{"formula": "orthorhombic Sn2LaSe2I3", "sg": "No. 63", "case": "(041) surface plane", "xc": "DFT-r2SCAN", "γ_surf [J m-2]": 0.07}
{"formula": "double perovskite NbScBa2O6", "sg": "No. 225", "xc": "G0W0@r2SCAN", "calculated smallest vertical QP gap minus fundamental QP gap (G₀W₀ without e–h interaction) [eV]": 0.00}
{"formula": "Ba4Ce4O11(O2)", "sg": "Pm", "xc": "DFT-r2SCAN", "heat of formation [eV per atom]": -3.25}
{"formula": "orthorhombic BaZnPO4F", "sg": "No. 33", "xc": "DFT-r2SCAN", "theoretical density [g/cm³]": 4.14, "energy relative to competing phases [meV per atom]": 37, "E_coh per atom [eV per atom]": 5.18}